{"formula": "Σ3 (112)[11̄0] symmetric tilt CSL boundary in CsCl-type NiAl with Al substituted by P", "case": "Al substitutional site, 1.3 Å off the boundary plane, 1 solute/0.80 nm²", "xc": "r2SCAN", "remark": "not checked against measurements", "energy change on moving the solute from a substitutional site in bulk NiAl to the segregation site [eV]": -0.39}